Calculated properties

Formula & Space group & System & Theory & Remark & Result \\
\hline
Langmuir–Hinshelwood step H2* + Cl* → HCl* + H* on the (321) surface of Mo precovered with 7.2 Cl per nm² & - & surface cell area 1.11 nm² & optB88-vdW//rev-vdW-DF2 & the same calculation in rev-vdW-DF2 missed its lab check on clean surfaces' barriers; the barrier may be too high, as the path starts above the reactants' lowest state & activation barrier with respect to the separately adsorbed reactants 1.65 eV; transition-state energy relative to the separately adsorbed products 0.59 eV \\
reaction W(Cp)* → W(cyclo[CCHCHCHCH])* + H* on W(110) & - & - & harmonic transition-state theory on rev-vdW-DF2 & this method missed its lab check on barriers; an adsorbate's ring lies on the surface, and has nearly left its metal & log₁₀(k_−1/s⁻¹), reverse step, per site with θ = 1 for each reacting adsorbate, T = 300 °C 4.0 \\
hydroxylated m-HfO2(-111) slab with 2.3 singly coordinated and 2.3 bridge-bonded OH groups per nm² of surface & - & surface Hf atom (bonded to 6 O, and to O of the adsorbate; 1.9 Å below the adsorbate-free surface's top heavy atom) beside the adsorbed product of the step O-Ta(NMe2)4* + H2O → O-Ta(NMe2)3(OH)* + HNMe2 (earlier: Ta(NMe2)5 binds at O-H and loses NMe2 as HNMe2), 0.76 nm⁻² coverage & r²SCAN ΔSCF on r²SCAN+rVV10 geometries & its lab check passed, but had no case like this; its calibration, in a metal, may not carry over; the product may have lower forms; less sure for a transition metal in a compound & Hf 4f7/2 binding energy (referenced to the vacuum level of the adsorbate-free surface, calibrated to one measured line) 21.32 eV \\
the reaction Rh(CH2CHCH2)3* → Rh(CH2CHCH2)2(CH2CHCH)* + H* on Rh(111) precovered with 5.1 O per nm² & - & 1.57 nm² cell & r²SCAN+rVV10//rev-vdW-DF2 & the same calculation in rev-vdW-DF2 missed its lab check on clean surfaces' barriers; the slab's lower magnetic state isn't used; it binds differently on the clean surface & transition-state destabilization relative to the clean surface, both energies referenced to the gas (positive = less stable) 0.12 eV \\
zinc-blende BP & F-43m & interstitial Cl, charge +1 & GGA-PBEsol & from a small supercell, whose images affect the defect strongly & distance between Cl and its 2nd closest neighboring P atom 2.35 Å; k_stretch(Cl–P) for the 2nd closest P atom to Cl 7.0 eV/Å² \\
hafnon (hafnium silicate) & - & N_O center, total magnetic moment 1 μB for q = 0 and 0 μB for q = -1 & r²SCAN & such values missed their lab check & E(q = 0, R_eq of q = -1) − E(q = 0, R_eq of q = 0) 1.13 eV; Huang–Rhys factor for lattice relaxation after the charge-state change -1 → 0, evaluated in charge state 0 29; energy of the effective phonon mode at charge 0, 1D configuration coordinate for the 0/-1 transition 33 meV; E(q = -1, R_eq of q = 0) − E(q = -1, R_eq of q = -1) 1.18 eV; Huang–Rhys factor for lattice relaxation after the charge-state change 0 → -1, evaluated in charge state -1 28; energy of the effective phonon mode at charge -1, 1D configuration coordinate for the 0/-1 transition 35 meV \\
hydroxylated bixbyite-type Y2O3(111) (3.1 bridging OH nm⁻²) & - & band of the bend of OH bonded to three Y (the lower in wavenumber of 2 such; one mode per cell) at the reacting site before the step O-H* + SiMe3(NMe2) → O-SiMe3* + HNMe2, cell area 1.9 nm² & r²SCAN+rVV10 & such values missed their lab check in r2SCAN+rVV10 & ν̃_harm 495 cm⁻¹; harmonic band position after H → D exchange 359 cm⁻¹ \\
HZO & Pc & (Ta_Hf + H_i) complex, polar orthorhombic phase, Hf and Zr in alternate (001) planes, charge +1, spin 1/2, about C1 symmetry, nucleus: O with 1 Ta at 2.05 Å, 1 Zr at 2.15 Å, 1 Hf at 2.17 Å and 1 H at 2.18 Å, 2.05 Å from the atom with the most spin & r²SCAN on HSE06 geometries & this charge is never the stable one; in a test radical the isotropic part was over 25% off the all-electron value & isotropic ¹⁷O hyperfine constant A_iso -0.34 MHz; uniaxial hyperfine constant b of the oxygen-17 nucleus (A∥ = a + 2b) -3.42 MHz \\
Si(100)-2×1 with both atoms of every dimer capped by a single H & - & reaction Si-H* + SbCl3 → Si-SbCl2* + HCl (ligand exchange on a hydrogen-ended surface), 1.18 nm² surface cell & transition-state theory on r²SCAN+rVV10 & not checked against measurements; a lower path may exist & log10 of the surface reaction rate constant in s⁻¹, starting from the adsorbed state, at 300 °C -2.5; log10 of the surface reaction rate constant in s⁻¹, starting from the adsorbed state, at 400 °C -0.2 \\
beta-silicon nitride & - & (Al_Si + Si_N) complex, 3-fold Si-coordinated N site, mean distance 1.73 Å, total magnetic moment 0 μB for q = 0 and 1 μB for q = -1, metastable configuration for q = -1 & r²SCAN & one charge is never the lowest (negative U); the pair isn't bound at some charges; such values missed their lab check & E(q = 0, R_eq of q = -1) − E(q = 0, R_eq of q = 0) 1.18 eV; Huang–Rhys factor for lattice relaxation after the charge-state change -1 → 0, evaluated in charge state 0 21; energy of the effective phonon mode at charge 0, 1D configuration coordinate for the 0/-1 transition 49 meV; E(q = -1, R_eq of q = 0) − E(q = -1, R_eq of q = -1) 1.33 eV; Huang–Rhys factor for lattice relaxation after the charge-state change 0 → -1, evaluated in charge state -1 41; energy of the effective phonon mode at charge -1, 1D configuration coordinate for the 0/-1 transition 29 meV \\
hydroxylated α-Al2O3(0001) surface with 15.3 bridging OH groups per nm² & - & C atom (in a molecule with no bond to the surface; bonded to 2 H, N and C; one of 2 alike) of intact adsorbed trimethyl(pyrrolidino)silane, 0.73 nm⁻² coverage & HSE06 ΔSCF on r²SCAN+rVV10 geometries & not checked against measurements & core-level C 1s binding-energy shift (relative to C bonded to 2 H, N and C in gaseous SiMe3(NC4H8)) -0.88 eV \\
alpha-quartz silica & - & (Sn_Si + O_i) complex, lowest-energy configuration for each charge state & HSE & the supercell may bias an open shell's anisotropy; not checked against measurements & variation in defect formation energy with Fermi level at the top of the valence band, charge state +2, isotropic volume change of -1.5% 64 meV; variation in defect formation energy with Fermi level at the top of the valence band, charge state +2, isotropic volume change of +1.5% -52 meV; E_form(ε_biax = -2%) − E_form(ε_biax = 0), (001) plane, q = +2, E_F = E_V 124 meV; E_form(ε_biax = +2%) − E_form(ε_biax = 0), (001) plane, q = +2, E_F = E_V -80 meV; change in defect formation energy at -1% strain under uniaxial stress along [100] for charge state +2, most favorable orientation, Fermi level at the VBM -19 meV; change in defect formation energy at +1% strain under uniaxial stress along [100] for charge state +2, most favorable orientation, Fermi level at the VBM -45 meV \\
aluminum antimonide & - & Ti_Al center, 1 × 10^20 defects per cm^3, each with charge -1 and 2 unpaired electrons, no phonon scattering by free carriers & PBEsol (partly with r²SCAN force constants) + T-matrix and Boltzmann transport & the same calculation in r2SCAN missed its lab check on dopants that give free carriers; leaves out scattering by the defect's spin or reorientation & average phonon-defect scattering rate at 0.5 THz due to the mass difference only 0.0025 ns⁻¹; average phonon-defect scattering rate at 1 THz due to the mass difference only 0.061 ns⁻¹; average phonon-defect scattering rate at 1.5 THz due to the mass difference only 1.1 ns⁻¹; average phonon-defect scattering rate at 2 THz due to the mass difference only 2.6 ns⁻¹; average phonon-defect scattering rate at 3 THz due to the mass difference only 0.74 ns⁻¹ \\
8-formula-unit perovskite BaTiO3 cell containing 1 Zn in place of Ti and 1 vacant O site & - & most stable configuration found, fully relaxed, monoclinic Cm, pseudocubic a ≤ b ≤ c & r²SCAN+rVV10 & not checked against measurements; the cell is polar, so this may be a frozen ferroelectric's response; includes local shifts around the defects & polarization P from ionic displacements and formal charges 13.4 μC/cm² \\
CdS & F-43m & in shear on (111) along [11-2], other stresses relaxed & r²SCAN & - & Cauchy shear stress τ under 42% shear deformation 2.15 GPa; Cauchy shear stress τ under 43.5% shear deformation 2.15 GPa; Cauchy shear stress τ under 45.5% shear deformation 2.14 GPa; Cauchy shear stress τ under 49% shear deformation 1.85 GPa \\
disilicon dinitride oxide & Cmc21 & (Al_Si + B_Si) complex, charge -1, spin 1/2, about C1 symmetry, nucleus: N with 1 B at 1.62 Å, 1 Si at 1.77 Å and 1 Al at 1.90 Å, with the most spin & HSE & - & ¹⁴N A-tensor eigenvalue of smallest magnitude -10.8 MHz; nitrogen-14 hyperfine interaction tensor eigenvalue with the middle absolute value -11.0 MHz; largest-magnitude principal value of the ¹⁴N hyperfine tensor 107 MHz; core spin-polarisation contribution to the ¹⁴N Fermi contact term -38.8 MHz \\
gas-phase dissociative ionization e⁻ + MnCp(CO)2(NH3) → Mn(CO)2(NH3) + Cp⁺ + 2 e⁻ & - & - & r²SCAN-D4//ωB97X-D3(BJ) & not checked against measurements; the double hybrid and the other functionals disagree & thermochemical reaction threshold ΔE(0 K) 12.33 eV \\
bare Si0.5Ge0.5(100), with buckled dimers (p(2×2)) & - & C atom (bonded to 2 H and C, and to Si of the surface) of intact adsorbed C2H4, coverage 0.82 per nm² & HSE06 ΔSCF on r²SCAN+rVV10 geometries & one random arrangement of the alloy & C 1s binding energy (referenced to the vacuum level of the adsorbate-free surface, calibrated to one measured line) 288.73 eV \\
beta-Ga2O3 & C2/m & N on O's site next to a vacancy of O, on the O site with 3 Ga neighbours at a mean 1.91 Å and the O site with 4 Ga neighbours at a mean 2.01 Å, net spin 1 μB at charge 0 and 0 μB at charge -1, in a metastable form at charge -1 & HISS & one charge is never the lowest (negative U); such values missed their lab check & Franck-Condon photoionization energy for electron release from charge -1 2.68 eV \\
C2H6 adsorbed on bare Al(111) & - & coverage 0.91 per nm², intact & r²SCAN+rVV10 & - & surface distortion energy 0.00 eV; adsorbate contribution to the deformation energy 0.00 eV; interaction energy of the deformed adsorbate and surface -0.18 eV; dispersion component of the adsorption energy from the nonlocal correlation functional -0.12 eV \\
amorphous 1:3:2 indium-gallium-zinc oxide & - & O atom (bonded to 2 Ga and 1 Zn; 2.49 Å from the defect) at an O vacancy (charge +2; the missing O was bonded to 2 Ga and 1 Zn; nearest metals Ga at 2.0 Å, Zn at 2.2 Å, Ga at 2.2 Å, Ga at 2.9 Å and Ga at 2.9 Å) & HSE06 on r²SCAN geometries & such values missed their lab check; a learned potential made the glass; the sign means little, as η is near 1 & ¹⁷O quadrupole coupling constant (C_Q) 5.27 MHz \\
gaseous Mg(OH)(dmap) & - & name: (1-dimethylamino-2-propoxo)(hydroxo)magnesium & B2GP-PLYP-D3(BJ)//ωB97X-D3(BJ) & not checked against measurements; the ion is at best metastable & anion vertical detachment energy 0.51 eV \\
AlN(0001) with 3/4 ML of F (1 ML = one per top-layer Al atom) & - & surface Al atom (bonded to F and 3 N; 1.7 Å below the adsorbate-free surface's top heavy atom; one of 3 alike) beside intact adsorbed aniline, 1.00 nm⁻² coverage & PBEsol ΔSCF on r²SCAN+rVV10 geometries & its lab check passed, but had no case like this; the slab has an unscreened polarization field; the slab's own field lowers the top's lines by roughly 0.55 eV against the substrate's; its calibration, in a metal, may not carry over; a bond of the surface opens & Al 2p3/2 binding energy (referenced to the vacuum level of the adsorbate-free surface, calibrated to one measured line) 79.54 eV \\
amorphous In-Zn oxide (In:Zn = 1:2) & - & O atom (bonded to 3 In and 1 Zn; 3.75 Å from the defect) at an O vacancy with two H 4.3 Å away (charge 0; as two H on metals; the missing O was bonded to 4 In; the metals nearest to the vacant site are In at 2.2 Å, In at 2.7 Å, In at 2.7 Å, In at 2.9 Å and Zn at 3.0 Å) & r²SCAN & such values missed their lab check; a learned potential made the glass; includes a lasting rearrangement of the glass & ¹⁷O quadrupole coupling constant (C_Q) 2.37 MHz; EFG asymmetry parameter η 0.47 \\